{"compound": "diffusion of the pair of substitutional Al and a vacancy on Si sites along the (011) twin boundary in MnP-type NiSi", "method": "PBEsol", "remark": "not checked against measurements", "segregation energy relative to the same defect in bulk NiSi (negative = favourable) [eV]": -0.32}